Simulation summary

PET-OMat-S (machine-learned potential) predicts that Hf15B3C2N10 in C2/m, no. 12 (close pair) has an interaction energy of the pair (negative for attraction) of 0.075 eV. DFT-PBEsol gives Ti6CrMn5 in Cmmm a density of states within about 0.4 eV of the Fermi level of 1.292 states/eV per atom, a spin polarisation near the Fermi level of -2.98 % and a largest spin moment on one atom of 1.450 μB. mBEEF gives a (110) slab of La2Sc (about 10 Å thick) a work function of 2.82 eV. PBE0 predicts that a neutral vacant Fe site in Sr3HfFe2O9 in P-3m1, no. 164 (45-atom cell) (remark: doubtful) has a theoretical widest gap near the Fermi level of 0.461 eV and a theoretical gap between filled and empty levels of 0.000 eV. DFT-PBEsol predicts that Sb substituting for Sn in La5AuSn2 in Pbam (1 in 8) has a substitution energy of -0.77 eV. r²SCAN+D3(BJ) predicts that a neutral vacant vanadium site in VMo6 in R-3m, no. 166 (28-atom cell, Mo-rich) (remark: doubtful) has a defect formation energy of 3.58 eV. DFT-r2SCAN gives La3IrPt2 in C2/m, no. 12 a theoretical band gap of 0.00 eV. DFT-r2SCAN predicts that a Sn-for-W substitution in ReO3-type tungstic oxide (1 in 8) (remark: doubtful: the moment doesn't fit the electron count, so bands are partly filled on this k-mesh) has a net spin moment of the cell of 1.256 μB and a largest spin moment on one atom of 0.069 μB.